Simulation summary

hexagonal neodymium phosphate (10-10)
functional: r²SCAN
surface energy per unit area: 0.63 J/m²

lanthanum gallium selenide LaGaSe2 in #6
functional: phonons at Γ and the response to a field (r2SCAN)
static dielectric constant εs (AMSET input): 21.2
effective POP energy: 23 meV